First-principles data

orthorhombic BaCd₂S₃ (space group Immm) was studied in hybrid DFT (HSE06), where its formation energy from the elements equals -1.14 eV/atom.
Within DFT-PBEsol, hexagonal Ti₂Cu₂InGa (space group P-6m2) is found to have a formation energy from the elements of -0.23 eV/atom.
tetragonal BeMgSn₂P₄ (space group I-42m) was studied in DFT-PBEsol, where its formation energy from the elements equals -0.25 eV/atom.
RbK5P2 (space group P3m1) was studied in DFT (r2SCAN), where its formation energy from the elements equals -0.34 eV/atom.
Within rVV10, Ti2Ta2SeS (space group Imma) is found to have a formation energy from the elements of -0.82 eV/atom.
Within hybrid DFT (HSE06), monoclinic SnGe₅S₂Te₄ (space group Cm) is found to have a formation energy from the elements of -0.10 eV/atom.
tetragonal NaHgSbS₄ (space group I-4) was studied in DFT (LDA), where its formation energy from the elements equals -0.37 eV/atom.
orthorhombic Sb₂OS₂ (space group Cmc2₁) was studied in BEEF-vdW, where its formation energy from the elements equals -0.60 eV/atom.
Within optB88-vdW, trigonal LuScN₂ (space group P3m1) (remark: doubtful: it includes the strain energy of another functional's geometry) is found to have a formation energy from the elements of -2.10 eV/atom.
Cu2GaAlSe2S2 (space group P1) was studied in hybrid DFT (HSE06), where its formation energy from the elements equals -0.79 eV/atom.
Within r²SCAN+D3(BJ), orthorhombic ScSn₂ (space group Cmcm) is found to have a formation energy from the elements of -0.54 eV/atom.
Within hybrid DFT (HSE06), cubic SrTiF₆ (space group Fm-3m) is found to have a formation energy from the elements of -3.84 eV/atom.
Within PET-OMat-S+D3(BJ) (machine-learned potential), orthorhombic Al₃As₂N (space group Cmc2₁) is found to have a formation energy from the elements of -0.67 eV/atom.
hexagonal YSH (space group P6₃/mmc) was studied in RPA@r²SCAN, where its formation energy from the elements equals -1.82 eV/atom.
orthorhombic Y₂Mn₂IrRuGe₄ (space group C222) was studied in PET-OMat-S (machine-learned potential), where its formation energy from the elements equals -0.62 eV/atom.
RbNaTa2O6 (space group Fm-3m) was studied in DFT (LDA), where its formation energy from the elements equals -3.04 eV/atom.
Within SevenNet-0 (machine-learned potential), hexagonal HfAgSi (space group P-6m2) is found to have a formation energy from the elements of -0.29 eV/atom.
MoRu3Al2 (space group Cmmm) was studied in PET-OMat-S (machine-learned potential), where its formation energy from the elements equals -0.45 eV/atom.
trigonal PdAgNiSn₂ (space group P3m1) was studied in DFT-PBEsol, where its formation energy from the elements equals -0.26 eV/atom.
Within PET-OMAD-S (machine-learned potential), CuSiAsS (space group R3m) is found to have a formation energy from the elements of -0.30 eV/atom.
Cs2K2AuCl3 (space group P4/mmm) was studied in hybrid DFT (HSE06), where its formation energy from the elements equals -1.58 eV/atom.
TaPd2Zn (space group P4/mmm) was studied in WC, where its formation energy from the elements equals -0.46 eV/atom.
Within DFT (LDA), TaTiNb4Si4 (space group P4/m) (remark: doubtful: it includes the strain energy of another functional's geometry) is found to have a formation energy from the elements of -0.74 eV/atom.
Within DFT (r2SCAN), trigonal SnGe₂Si₅ (space group P3m1) is found to have a formation energy from the elements of 0.09 eV/atom.